When the phosphorus–fluorine complex (P_Si–F_i) in alpha-quartz SiO2 (P3_221) (charge +1, spin 1/2, about C1 symmetry, nucleus: P with 4 O at 1.51 to 1.53 Å, part of the defect, 6.15 Å from the atom with the most spin) is calculated with DD-PBE0 on HSE06 geometries (remark: HSE06, which gave the structure, may spread the hole too far), the integrated spin magnetization in the atom's Voronoi volume is 0.000 electrons. We ran PBEsol on HSE06 geometries on the phosphorus–vacancy complex (P_C–Vac_C) in 4H-SiC (P6_3mc) (4H polytype, charge 0, spin 1/2, on the hexagonal site of C and the quasi-cubic site of C, about Cs symmetry, nucleus: Si with 4 C at 1.88 to 1.89 Å, 3.11 Å from the atom with the most spin, mean of 2 alike) (remark: this charge is never the stable one) and found that its integrated spin magnetization in the atom's Voronoi volume is 0.007 electrons. When an interstitial boron atom (B_i) in diamond cubic Si (Fd-3m) (charge 0, spin 1/2, about Cs symmetry, nucleus: Si with 1 B at 1.98 Å and 3 Si at 2.36 to 2.52 Å, part of the defect, 1.98 Å from the atom with the most spin) is calculated with HSE (remark: this charge is never the stable one), the integrated spin magnetization in the atom's Voronoi volume is 0.048 electrons, the atomic s spin population ρs (PAW sphere) is 0.004 electrons, the PAW-sphere p spin population of the atom is 0.023 electrons and the atomic d spin population ρd (PAW sphere) is 0.009 electrons. We ran r2SCAN on HSE06 geometries on a copper dopant on a hafnium site (Cu_Hf) in monoclinic HfO2 (P2_1/c) (charge 0, spin 1/2, about C1 symmetry, nucleus: Hf with 7 O at 2.04 to 2.24 Å, 2.09 Å from the atom with the most spin) (remark: a lower, rearranged state exists) and found that its integrated spin magnetization in the atom's Voronoi volume is -0.009 electrons. When the phosphorus–hydrogen complex (P_Si–H_i) in sinoite (Si2N2O) (charge +1, spin 1/2, about C1 symmetry, nucleus: Si with 1 O at 1.61 Å and 3 N at 1.71 to 1.78 Å, 2.88 Å from the atom with the most spin) is calculated with PBEsol on HSE06 geometries (remark: this charge is never the stable one), the integrated spin magnetization in the atom's Voronoi volume is 0.000 electrons. When O on N's site in beta-Si3N4 (P63/m) (charge -2, spin 1/2, on the N site with 3 Si at a mean 1.74 Å, about C1 symmetry, nucleus: Si with 4 N at 1.73 to 1.74 Å, 3.1 Å from the atom with the most spin) is calculated with PBEsol on HSE06 geometries (remark: this charge is never the stable one), the integrated spin magnetization in the atom's Voronoi volume is 0.018 electrons. We ran r2SCAN on HSE06 geometries on a phosphorus vacancy defect (Vac_P) in zinc-blende InP (F-43m) (charge +2, spin 1/2, about C3v symmetry, nucleus: In with 4 P at 2.55 to 2.59 Å, 3.98 Å from the atom with the most spin, mean of 6 alike) (remark: this charge is never the stable one) and found that its integrated spin magnetization in the atom's Voronoi volume is 0.005 electrons. When an oxygen vacancy defect (Vac_O) in ordered Hf0.5Zr0.5O2 (Pc) (polar orthorhombic phase, Hf and Zr in alternate (001) planes, charge -1, spin 1/2, on the O site with 2 Hf and 2 Zr at a mean 2.19 Å, about C1 symmetry, nucleus: Zr with 6 O at 2.10 to 2.26 Å, 3.33 Å from the atom with the most spin) is calculated with PBEsol on HSE06 geometries, the integrated spin magnetization in the atom's Voronoi volume is 0.204 electrons. When a gallium vacancy defect (Vac_Ga) in zinc-blende GaAs (F-43m) (charge -1, spin 1, about C3v symmetry, nucleus: Ga with 4 As at 2.45 to 2.46 Å, 4.86 Å from the atom with the most spin, mean of 3 alike) is calculated with PBEsol on HSE06 geometries (remark: probably depends on the cell's size), the integrated spin magnetization in the atom's Voronoi volume is 0.001 electrons. When an interstitial iron atom (Fe_i) in wurtzite GaN (P6_3mc) (charge +3, spin 5/2, about C3v symmetry, nucleus: Fe with 3 N at 1.94 Å and 6 Ga at 2.43 to 2.54 Å, part of the defect and with the most spin) is calculated with PBEsol on HSE06 geometries, the integrated spin magnetization in the atom's Voronoi volume is 3.457 electrons. We ran r2SCAN on HSE06 geometries on a monovacancy (Vac_Ge) in diamond-cubic Ge (Fd-3m) (at the measured lattice, charge -1, spin 1/2, about Cs symmetry, nucleus: Ge with 4 Ge at 2.45 to 2.47 Å, 4.21 Å from the atom with the most spin) (remark: probably depends on the cell's size; sensitive to the k-mesh) and found that its integrated spin magnetization in the atom's Voronoi volume is 0.034 electrons.